Simulation summary

Within optB88-vdW//rev-vdW-DF2, SiH3Cl adsorbed on Si-terminated IrSi(011) (axes b < a < c) precovered with 7.6 Si per nm² (1.57 nm² cell) (remark: the same calculation in rev-vdW-DF2 missed its lab check on clean surfaces) is found to have a chemisorption or physisorption energy (negative if bound) of -0.45 eV.
CH$_3$NCH$_2$ adsorbed on the Si-terminated Mo$_3$Si(110) surface pre-covered by 11.8 O nm⁻² (slab area 1.35 × 10⁻¹⁴ cm² per cell) was studied in rev-vdW-DF2 (remark: this method missed its lab check on clean surfaces; the surface itself rearranges; the layer rearranges into a higher form than its reference, and a lower one may exist; the layer has a lower arrangement that the search missed), where its chemisorption or physisorption energy (negative if bound) equals -2.35 eV.
Within r²SCAN+rVV10, W(CO)$_6$ adsorbate on bixbyite Y$_2$O$_3$(111) bearing 3.1 bridging F per nm² from fluorination (molecular adsorption, coverage 0.52 nm⁻²) (remark: not checked against measurements) is found to have an E$_{slab}$+ads − E$_{slab}$ − E$_{ads}$,free of -1.30 eV.
ZrF$_3$ on Al-terminated D0₂₃-ZrAl$_3$(110) was studied in rev-vdW-DF2 (remark: this method missed its lab check), where its chemisorption or physisorption energy (negative if bound) equals -2.71 eV and its ΔE$_f$ (vs. Zr(s), HF(g), H$_2$(g)) equals -5.96 eV.
Within rev-vdW-DF2, CH$_3$CH(CH$_3$)NH$_2$ on Al-terminated Ni$_2$Al$_3$(10$\bar{1}$1) (remark: this method missed its lab check) is found to have a chemisorption or physisorption energy (negative if bound) of -1.36 eV and a ΔE$_{form}$ with CH$_4$, NH$_3$ and H$_2$ gases as the energy reference of 0.72 eV.
BMe3 adsorbed on bare monoclinic ZrO2(-111) (molecular adsorption, coverage 0.75 nm⁻²) was studied in RPBE-D3//r²SCAN+rVV10 (remark: not checked against measurements), where its E$_{slab}$+ads − E$_{slab}$ − E$_{ads}$,free equals -0.97 eV.
Within optB88-vdW//rev-vdW-DF2, CH3CH2OH adsorbed on Mo(110) precovered with 4.5 N(CH3)2 per nm² (1.12 nm² cell) (remark: the same calculation in rev-vdW-DF2 missed its lab check on clean surfaces; the layer rearranges into a higher form than its reference, and a lower one may exist) is found to have a chemisorption or physisorption energy (negative if bound) of -0.46 eV.
PH3 adsorbed on α-quartz SiO2(10-10) with 7.6 vicinal silanols per nm² (coverage 0.76 per nm², intact) was studied in HSE06-D3//r²SCAN+rVV10 (remark: the same calculation in r2SCAN+rVV10 missed its lab check), where its E$_{slab}$+ads − E$_{slab}$ − E$_{ads}$,free equals -0.37 eV.
single F atom on RhAl(110) (Al/Rh termination) with 5.9 preadsorbed Al(CH$_3$) per nm² (slab area 1.01 × 10⁻¹⁴ cm² per cell) was studied in r²SCAN+rVV10//rev-vdW-DF2 (remark: the same calculation in rev-vdW-DF2 missed its lab check on clean surfaces; the surface itself rearranges), where its chemisorption or physisorption energy (negative if bound) equals -4.91 eV and its shift in adsorption energy vs. the clean surface (positive if weaker) equals -0.36 eV.
NbF$_5$ adsorbed on the Si-terminated NbSi$_2$(10$\bar{1}$2) surface pre-covered by 7.8 Cl nm⁻² (slab area 1.53 × 10⁻¹⁴ cm² per cell) was studied in rev-vdW-DF2 (remark: this method missed its lab check on clean surfaces; the surface itself rearranges; the layer rearranges into a lower form than its reference; the layer has a lower arrangement that the search missed), where its chemisorption or physisorption energy (negative if bound) equals -0.49 eV.
Within r²SCAN+rVV10//rev-vdW-DF2, the SiH$_3$Cl/NiSi(111) adsorption system (Ni/Si-terminated, 7.8 Ni/nm² preadsorbed) (slab area 1.16 × 10⁻¹⁴ cm² per cell) (remark: the same calculation in rev-vdW-DF2 missed its lab check on clean surfaces; an adsorbed state may be short-lived; it may split as it lands) is found to have a chemisorption or physisorption energy (negative if bound) of -1.91 eV.
COS at the mono-H-terminated Si(111) surface, one H per topmost Si (molecular adsorption, coverage 0.87 nm⁻²) was studied in r²SCAN+rVV10 (remark: not checked against measurements), where its E$_{slab}$+ads − E$_{slab}$ − E$_{ads}$,free equals -0.16 eV.
Within RPBE//rev-vdW-DF2, AlH2(Me-amd) adsorbed on Al-terminated NiAl(100) (Me-amd: N,N'-dimethylacetamidinate) (remark: the same calculation in rev-vdW-DF2 missed its lab check) is found to have a chemisorption or physisorption energy (negative if bound) of -2.00 eV and an E$_f$ (vs. Al(s), CH$_4$(g), NH$_3$(g), H$_2$(g)) of 2.98 eV.
acetylacetone (enol) adsorbed on amorphous Ta2O5 with 4.7 OH per nm² (coverage 0.79 per nm², intact) was studied in HSE06-D3//r²SCAN+rVV10 (remark: not checked against measurements; one small patch, and a learned potential made the glass; the surface is metastable, as it has a lower form), where its E$_{slab}$+ads − E$_{slab}$ − E$_{ads}$,free equals -1.47 eV.
MoF6 adsorbed on bare GaN(10-10) (coverage 1.01 per nm², intact) was studied in ωB97M-V//r²SCAN+rVV10 (remark: not checked against measurements), where its E$_{slab}$+ads − E$_{slab}$ − E$_{ads}$,free equals -2.92 eV.
Within rev-vdW-DF2//r²SCAN+rVV10, aniline adsorbed on bare 4H-SiC(11-20) (coverage 0.93 per nm², intact) (remark: the same calculation in r2SCAN+rVV10 missed its lab check) is found to have an E$_{slab}$+ads − E$_{slab}$ − E$_{ads}$,free of -4.39 eV.